## As3 Fe2 Mn1 in P6_3/mmc, #194
r²SCAN results
mean atomic volume: 15.7 Å3/atom

## LiScCl3 in Fddd
a study of an altermagnet's splitting in HSE06 (with r2SCAN's k-mesh correction) results
HSE06 mean altermagnetic band splitting: 0.123 eV

## Cs2 H1 Ni1 O5 P1 in P2_1/m, #11
r²SCAN results
mean atomic volume: 17.1 Å3/atom

## C15 KBi2
GGA-PBEsol results
ρel-ph (T = 300 K, lowest-resistivity direction): 26.85 μΩ-cm
ratio of the largest to the smallest principal resistivity: 1.00
phonon-limited electrical resistivity at 77 K from the Ziman formula: 6.38 μΩ-cm
temperature coefficient of the phonon-limited resistivity at room temperature: 0.34 % per K
Drude scattering time τ at room temperature: 4.4 fs
Drude plasma frequency ωp from PBEsol: 6.40 eV

## Be2 F1 K3 P2 in I4/mmm, #139
a learned potential, which relaxed it where DFT didn't results
V (MLIP-relaxed): 19.50 Å3/atom
formation energy ΔEf predicted by a machine-learned interatomic potential (MLIP) for its own relaxed structure: -1.080 eV atom⁻¹
energy above hull after MLIP-only relaxation: 74 meV atom⁻¹

## B2 Li2 O5 Zn1 in Cmc2_1, #36, gap: HSE06, wavelength: 589, thickness: 500
r2SCAN with independent particles and HSE06's gap, where absorption reaches 1 per μm results
remark: by direct transitions alone, 0.75 eV above the indirect gap
photon energy at α = 1 × 10⁴ cm⁻¹: 5.83 eV

## Hf1 S1 Se1 in R3m, #160
HSE results
calculated band gap: 1.45 eV

## Co1 Ge1 Te1 in P2_1/c, #14
r²SCAN results
ΔEf: -0.13 eV atom⁻¹

## MnFe7N in I-4m2
r²SCAN results
ΔEf: -0.01 eV atom⁻¹

## Mg3 O4 V1 in P4/mmm, #123
r²SCAN results
calculated band gap: 1.36 eV

## F6 Mn1 Ti1 in Fm-3m, #225
r2SCAN+U results
calculated density: 2.87 g/cc
decomposition energy (negative if stable): -62 meV atom⁻¹
expt.: F6 Mn1 Ti1 (VF3 type, R-3c): density = 3.09 g/cm³ (powder, X-ray density)

## F2 Lu1 S2 Sm1 in P6_3mc, #186
GGA-PBE results
mean atomic volume: 20.0 Å3/atom

## F4 Mn1 Na2 in Pbam, #55
r2SCAN+U results
calculated density: 3.33 g/cc
decomposition energy (negative if stable): -1 meV atom⁻¹

## Na2CaTa2O7 in I4/mmm
r2SCAN+rVV10 results
incompressibility: 129 GPa

## Fe1 P1 S1 in Fdd2, #43
HSE results
calculated band gap: 1.80 eV
expt.: Fe1 P1 S1 (arsenopyrite type, P21/c): band gap = 0.25 eV (ceramic, thermal gap, from resistivity above 500 K, resistivity vs temperature)

## Br1 Li3 S3 Te1 in R3m, #160
HSE results
calculated band gap: 3.10 eV

## Cs1 F4 Mn1 in R-3, #148
r2SCAN+U+rVV10 results
magnetization M: 0.67 μB/atom

## B2 K1 O6 Pa1 in R-3, #148
r2SCAN+rVV10 results
magnetization M: 0.00 μB/atom

## Br2 Ti1 in Fd-3m, #227
r2SCAN+U+rVV10 results
largest altermagnetic band splitting: 0.18 eV
average AM spin splitting: 0.030 eV
energy by which the lowest altermagnetic ordering is favored over its best non-AM competitor: 1.5 meV per magnetic atom

## Ir1 Sc1 Si2 in Pnma, #62
r²SCAN results
mean atomic volume: 15.2 Å3/atom

## B9 Gd1 in P-3m1, #164
r²SCAN results
magnetization M: 0.70 μB/atom

## ordered Hf0.5Zr0.5O2 in P2_1/m, #11
HSE results
calculated band gap: 4.68 eV

## Nd2 O3 in Pmma, #51
r²SCAN results
calculated density: 7.19 g/cc
expt.: Nd2 O3 (P-3m1): density = 7.24 g/cm³ (293 K)

## TiCu2 in I4/mmm
GGA-PBEsol results
remark: the magnetic order is undecided
magnetization M: 0.00 μB/atom